{"formula": "free-standing (001) slab of polar orthorhombic (Pca21) Hf0.5Zr0.5O2 with 4 cation layers", "case": "polar axis c, Hf and Zr in alternate planes, 1×2 cell, with 1 × (O²⁻ added on the positive face and O²⁻ taken off on the negative face) per 53 Å² cell", "xc": "PBEsol on r2SCAN+rVV10 geometries", "remark": "not checked against measurements; it may have no barrier to the lower form; only metastable", "vacuum level at the polarization's positive face minus that at its negative face [eV]": -0.24}